Calculated properties

the reaction cyclo[BBB]* → BBB* on Mo(321) by harmonic transition-state theory on r2SCAN+rVV10//rev-vdW-DF2 (remark: the same calculation in rev-vdW-DF2 missed its lab check on barriers) -> log10 kf(200 °C) in s⁻¹ 12.0, log10 kf(300 °C) in s⁻¹ 12.2, log10 kf(400 °C) in s⁻¹ 12.4, log10(k_rev/s⁻¹) at 300 °C 9.2
the reaction Rh(CH2CHCH2)(CO)2* + O* → Rh(CH2CHCH)(CO)2* + OH* on Rh(111) by harmonic transition-state theory on RPBE//rev-vdW-DF2 -> log10 of the forward rate coefficient in s⁻¹ per surface site at 200 °C, for unit coverages of the reactants -4.4, log10 of the forward rate coefficient in s⁻¹ per surface site at 300 °C, for unit coverages of the reactants -1.5, log10 of the forward rate coefficient in s⁻¹ per surface site at 400 °C, for unit coverages of the reactants 0.6, log10 of the backward rate constant in site⁻¹ s⁻¹ at 300 °C and unit coverages 3.2
the reaction CH3C(C)CCH3* + O* → CH3C(C)CCH2* + OH* on Ru(0001) by harmonic transition-state theory on rev-vdW-DF2 (remark: this method missed its lab check on barriers) -> log10 of the forward rate coefficient in s⁻¹ per surface site at 200 °C, for unit coverages of the reactants -0.5, log10 of the forward rate coefficient in s⁻¹ per surface site at 300 °C, for unit coverages of the reactants 1.8, log10 of the forward rate coefficient in s⁻¹ per surface site at 400 °C, for unit coverages of the reactants 3.4, log10 of the backward rate constant in site⁻¹ s⁻¹ at 300 °C and unit coverages 5.1
elementary step CCHCHC(C)O* + * → CCHCHCC* + O* on Ir(211) by harmonic transition-state theory on RPBE//rev-vdW-DF2 (remark: the barrier may be far too high, as the path may not begin at the reactant's lowest pose) -> log10 kf(200 °C) in s⁻¹ -1.1, log10 kf(300 °C) in s⁻¹ 1.4, log10 kf(400 °C) in s⁻¹ 3.2, log10 of the backward rate constant in site⁻¹ s⁻¹ at 300 °C and unit coverages -2.7
SiBr3* → SiBr2* + Br* on the Si-terminated (10-11) surface of hexagonal MoSi2 by harmonic transition-state theory on RPBE//rev-vdW-DF2 (remark: the surface itself rearranges) -> log10 kf(200 °C) in s⁻¹ 11.8, log10 kf(300 °C) in s⁻¹ 12.0, log10 kf(400 °C) in s⁻¹ 12.1, log10 of the backward rate constant in site⁻¹ s⁻¹ at 300 °C and unit coverages 4.3
the reaction Ti(cyclo[CCHCHCHCH])(Cp)* → Ti(Cp)* + cyclo[CCHCHCHCH]* on Si-terminated C54-TiSi2(111) by harmonic transition-state theory on r2SCAN+rVV10//rev-vdW-DF2 (remark: the same calculation in rev-vdW-DF2 missed its lab check on barriers) -> log10 kf(200 °C) in s⁻¹ 2.3, log10 kf(300 °C) in s⁻¹ 4.3, log10 kf(400 °C) in s⁻¹ 5.8